With PBEsol, we obtain for La₄Co₂PdAuC₂ [I4/mmm] a mean atomic volume of 20.0 Å^3/atom.
Calculations on the AlBiS₂ (112̄0) surface [R3̄m] (film 10.5 angstroms in thickness) with r2SCAN+SOC yield a CBM depth below vacuum of 4.72 eV.